Crystal & Symmetry & Case & Theory & Remark & ⁶⁹Ga isotropic hyperfine coupling [MHz] & ⁶⁹Ga anisotropic hyperfine parameter b (A∥ = a + 2b) [MHz] \\
\hline
β-gallia & C2/m, #12 & vacancy on the Ga sublattice complexed with N substituting for O (V$_\text{Ga}$–N$_\text{O}$), charge -1, spin 1/2, on the Ga site with 4 O at a mean 1.84 Å and the O site with 3 Ga at a mean 1.87 Å, about C1 symmetry, nucleus: Ga with 3 O at 1.83 to 1.88 Å and 1 N at 1.93 Å, 1.93 Å from the atom with the most spin & DD-PBE0 on HSE06 geometries & this charge is never the stable one; the isotropic part lacks core polarization & -110 & 5.99 \\